DFT results

gas-phase dissociation SiH2(SMe)⁺ → SiH(SMe) + H⁺; ωB97M-V//ωB97X-D3(BJ) (remark: not checked against measurements); 0 K dissociation energy: 8.71 eV
gas-phase fragmentation of the NbF2Cl⁻ anion to Cl⁻ and neutral NbF2; ωB97M-V//ωB97X-D3(BJ) (remark: not checked against measurements; a ground state's spin is unsure); 0 K dissociation energy: 2.13 eV
the gas-phase dissociation Rh(CO)(PH3)⁺ → Rh(CO)⁺ + PH3; ωB97M-V//ωB97X-D3(BJ) (remark: not checked against measurements; a ground state's spin is unsure); 0 K dissociation energy: 1.94 eV
the gas-phase dissociation SiHFClI⁺ → SiHFCl⁺ + I; ωB97M-V//ωB97X-D3(BJ) (remark: not checked against measurements); 0 K dissociation energy: 1.35 eV
gas-phase dissociation HfCl4(SMe2)⁺ → HfCl3(SMe2)⁺ + Cl; ωB97M-V//ωB97X-D3(BJ) (remark: not checked against measurements); 0 K dissociation energy: 1.88 eV
OsO3F2⁺ → O⁺ + OsO2F2 in the gas phase; ωB97M-V//ωB97X-D3(BJ) (remark: not checked against measurements; far from the other functionals; the double hybrid and the other functionals disagree); 0 K dissociation energy: 4.62 eV
OCH2CF3 elimination from gaseous InCl2(OCH2CF3)⁺ yielding InCl2⁺; ωB97M-V//ωB97X-D3(BJ) (remark: not checked against measurements); 0 K dissociation energy: 1.36 eV
breakup of the free negative ion NbO2F⁻ into NbO2⁻ and F fragments; ωB97M-V//ωB97X-D3(BJ) (remark: not checked against measurements; spin-contaminated); 0 K dissociation energy: 6.69 eV
gas-phase dissociation SeMe(NCO)⁻ → Se(NCO) + CH3⁻; ωB97M-V//ωB97X-D3(BJ) (remark: not checked against measurements); 0 K dissociation energy: 3.83 eV
gas-phase dissociation SeHMe⁺ → SeMe + H⁺; ωB97M-V//ωB97X-D3(BJ) (remark: not checked against measurements); 0 K dissociation energy: 7.69 eV
MnCl2 + Cl⁺ dissociation channel of the isolated, rearranged MnCl3⁺ ion; ωB97M-V//ωB97X-D3(BJ) (remark: not checked against measurements); 0 K dissociation energy: 4.31 eV
gas-phase dissociation PCl2(OEt)⁻ → PCl2 + OEt⁻; ωB97M-V//ωB97X-D3(BJ) (remark: not checked against measurements); 0 K dissociation energy: 2.98 eV
breakup of the free Ge(OH)3⁻ ion into separated Ge(OH)2 and OH⁻ fragments; ωB97M-V//ωB97X-D3(BJ) (remark: not checked against measurements); 0 K dissociation energy: 2.83 eV
the gas-phase dissociation Se(OH)(OEt)⁻ → Se(OH) + OEt⁻; ωB97M-V//ωB97X-D3(BJ) (remark: not checked against measurements); 0 K dissociation energy: 1.52 eV
ZrCl3(NCO)⁺ → Cl⁺ + ZrCl2(NCO) in the gas phase; ωB97M-V//ωB97X-D3(BJ) (remark: not checked against measurements); 0 K dissociation energy: 6.95 eV
the gas-phase dissociation GeCl3(NH2)⁻ → GeCl2(NH2) + Cl⁻; ωB97M-V//ωB97X-D3(BJ) (remark: not checked against measurements); 0 K dissociation energy: 1.74 eV
the gas-phase dissociation GeBr2I2⁻ → GeBrI2⁻ + Br; ωB97M-V//ωB97X-D3(BJ) (remark: not checked against measurements); 0 K dissociation energy: 1.59 eV
BH2(NH2)⁺ → BH(NH2)⁺ + H (gas phase); ωB97M-V//ωB97X-D3(BJ) (remark: not checked against measurements); 0 K dissociation energy: 0.91 eV
TaClBr⁺ → Br⁺ + TaCl in the gas phase; ωB97M-V//ωB97X-D3(BJ) (remark: not checked against measurements; includes a large, rough spin-orbit shift; a ground state's spin is unsure); 0 K dissociation energy: 8.22 eV
gas-phase dissociation Ru(CNMe)⁺ → Ru⁺ + CNMe, CNMe: methyl isocyanide; ωB97M-V//ωB97X-D3(BJ) (remark: not checked against measurements; unsure, as CCSD(T) disagrees; an atom's spin-orbit lowering may be too small); 0 K dissociation energy: 2.52 eV
breakup of the free negative ion CClBrI⁻ into CClI⁻ and Br fragments; ωB97M-V//ωB97X-D3(BJ) (remark: not checked against measurements); 0 K dissociation energy: 2.62 eV
gas-phase fragmentation of the RuFCl3⁻ anion to Cl⁻ and neutral RuFCl2; ωB97M-V//ωB97X-D3(BJ) (remark: not checked against measurements); 0 K dissociation energy: 3.09 eV
gas-phase dissociation ZnMe(NiPr2)⁻ → Zn(NiPr2)⁻ + CH3; ωB97M-V//ωB97X-D3(BJ) (remark: not checked against measurements; the ion is at best metastable); 0 K dissociation energy: 1.55 eV
the gas-phase dissociation TiCl2(NH2)2⁻ → TiCl2(NH2) + NH2⁻; ωB97M-V//ωB97X-D3(BJ) (remark: not checked against measurements); 0 K dissociation energy: 4.36 eV
gas-phase dissociation AlH2(SMe)⁺ → AlH2⁺ + SMe; ωB97M-V//ωB97X-D3(BJ) (remark: not checked against measurements); 0 K dissociation energy: 1.90 eV
the gas-phase dissociation MoPhCl5⁺ (rearranged) → MoPhCl4⁺ (rearranged) + Cl; ωB97M-V//ωB97X-D3(BJ) (remark: not checked against measurements); 0 K dissociation energy: 2.28 eV
CO elimination from gaseous Rh(CO)3⁺ yielding Rh(CO)2⁺; ωB97M-V//ωB97X-D3(BJ) (remark: not checked against measurements; a ground state's spin is unsure); 0 K dissociation energy: 1.64 eV
gas-phase dissociation Ta(O)H(OiPr)2⁻ → TaH(OiPr)2⁻ + O; ωB97M-V//ωB97X-D3(BJ) (remark: not checked against measurements; the ion is at best metastable; a dipole-bound anion wouldn't show in this basis); 0 K dissociation energy: 8.10 eV
gas-phase dissociation Hf(EtCp)(NMe2)2⁺ (rearranged) → Hf(NMe2)2 + EtCp⁺; ωB97M-V//ωB97X-D3(BJ) (remark: not checked against measurements; a ground state's spin is unsure); 0 K dissociation energy: 7.23 eV
the gas-phase dissociation Ga(SiMe3)Cl2⁺ → GaCl2⁺ + SiMe3; ωB97M-V//ωB97X-D3(BJ) (remark: not checked against measurements); 0 K dissociation energy: 2.51 eV
gas-phase dissociation AlMe3(C2H4)⁺ → AlMe2(C2H4) + CH3⁺; ωB97M-V//ωB97X-D3(BJ) (remark: not checked against measurements); 0 K dissociation energy: 4.12 eV
gas-phase SiH3 elimination from Ga(SiH3)2⁻ yielding Ga(SiH3)⁻; ωB97M-V//ωB97X-D3(BJ) (remark: not checked against measurements); 0 K dissociation energy: 2.77 eV